a 5-atom Fe cluster on Ru(0001), lowest flat-lying form by r²SCAN+rVV10 (remark: its magnetic state differs between methods) → shortest Fe-Fe distance in the cluster 2.57 Å, shortest bond length to surface Ru 2.41 Å, cluster charge by Bader (QTAIM) partitioning 1.40 e, net Hirshfeld spin moment of the cluster 16.6 Bohr magnetons, E_adh (vs. isolated cluster at its as-adsorbed geometry, positive if bound) 15.01 eV